{"formula": "inverse spinel SnCd2O4", "sg": "#91", "xc": "r2SCAN", "mass per unit volume [g/cm3]": 6.92, "E_hull (compound itself excluded from the hull) [meV per atom]": -11, "cohesive energy E_c [eV/atom]": 3.91}
{"formula": "rhombohedral ZnCuLiTe2", "sg": "#160", "case": "(02-21) surface plane", "xc": "r2SCAN", "E_surf [J/m²]": 0.26}
{"formula": "tetragonal ThGe", "sg": "#109", "xc": "r2SCAN", "ΔH_f [eV/atom]": -0.53}
{"formula": "orthorhombic BeBaO2", "sg": "#64", "xc": "HSEsol", "computed E_gap [eV]": 5.55}
{"formula": "monoclinic C2SF6", "sg": "#8", "case": "without spin polarization", "xc": "r²SCAN+rVV10", "mass per unit volume [g/cm3]": 2.41, "cohesive energy E_c [eV/atom]": 3.79}
{"formula": "triclinic Na7EuGa6AlGe5O24B2H8", "sg": "#1", "xc": "r2SCAN", "B_0 [GPa]": 51}
{"formula": "NaMnW2O8", "sg": "P-1", "xc": "r2SCAN", "largest site-resolved magnetic moment [μB]": 3.23, "volume magnetization μ_0M [T]": 0.00, "energetic preference for ferromagnetism over the lowest-lying alternative ordering [meV per magnetic atom]": -4}
{"formula": "TaPd6Cu2", "sg": "P-31m", "xc": "r2SCAN", "B_0 [GPa]": 180}